First-principles data

SnLi2N2(11-20) surface (No. 164), film thickness 9.8 Å; PBE+D3(BJ) (remark: doubtful: it includes the strain energy of another functional's geometry); surface energy: 1.90 J/m²
ordered InBr0.5I0.5 (No. 38), two-dimensional crystal, 1 ML; LDA; hole mass (harmonic mean over directions): 0.493 m_e
ordered Sn0.75Ge0.25S1.5Se0.5 (No. 1); PBEsol; volume: 27.5 Å³ per atom
α-quartz silica(0001) surface (No. 152), film thickness 5.5 Å; LAK; electron affinity: 4.57 eV [experiment: SiO2 (phase not stated): electron affinity = 0.9 eV]
InS (indium monosulfide) (No. 58); HSE06; calculated widest gap near the Fermi level: 2.301 eV; calculated gap between filled and empty levels: 2.301 eV [experiment: band gap = 1.9 eV (orthorhombic)]
lonsdaleite germanium(11-20) surface, hydrogen-terminated film, 4.1 Å thick; PBE; surface energy relative to the bulk and H2 molecules: 0.280 J/m²
ordered W0.5Mo0.5Te2 (No. 6), two-dimensional crystal, 1 ML; optB88-vdW (remark: doubtful: it includes the strain energy of another functional's geometry); energy of formation: 0.01 eV per atom
Pb3SnGe4Si4 (No. 1); PBE (remark: doubtful: it includes the strain energy of another functional's geometry); energy of formation: 0.21 eV per atom
NbTaCN (No. 156); r2SCAN; density of states within about 0.2 eV of the Fermi level: 0.394 states/eV per atom; mean Fermi velocity: 4.537 10⁵ m/s
Sb2Te3 (antimony telluride) (No. 62); MACE-MPA-0+D3(BJ) (machine-learned potential); energy of formation: -0.08 eV per atom [experiment: Sb2Te3 (rhombohedral, R-3m): formation enthalpy = -56.5 kJ/mol (298 K)]
bixbyite In2O3 (Ia-3); SevenNet-0 (machine-learned potential); energy of formation: -1.63 eV per atom [experiment: formation enthalpy = -926 kJ/mol, or -1.92 eV/atom (bixbyite)]
Sn2GeSe6 (No. 12), neutral selenium monovacancy (next to 1 Ge and 2 Sn), 27-atom cell, μ_i = μ_i(pure element); r2SCAN (remark: doubtful: it includes the strain energy of another functional's geometry); defect formation energy: 1.15 eV
Ge3Sb2Se3Te3 (No. 8), neutral tellurium monovacancy (next to 2 Ge and 3 Sb), 33-atom supercell; r2SCAN; mean outward shift of the defect site's first shell of neighbours: -0.308 Å; largest shift of a host atom: 1.347 Å
NaFeAs (P4/nmm); r²SCAN+rVV10; density of states within about 0.4 eV of the Fermi level: 0.523 states/eV per atom
Mn3Ge (Pm-3m), (111) surface, 8.3 Å film; WC; calculated band gap: 0.00 eV [experiment: bulk Mn3Ge (phase not stated): band gap = 0 eV (a metal, no gap)]
Au5Li2 (No. 12); PBEsol; shortest distance between two atoms: 2.723 Å